Compound; System; Functional; Remark; Stored energy E_stored of the displacement damage after structural relaxation [eV]
Sb₂Te₃; recoiling Sb atom, tetradymite, 6 × Te coordination, 140-atom box at 0 K, r2SCAN+rVV10 equilibrium lattice, recoil about 3° off [0001̄] and 49° off a bond, impact parameter 2.3 Å to the Sb atom 4.0 Å downstream, one 5.76 eV trajectory; RPBE on r2SCAN geometries; not checked against measurements; 2.78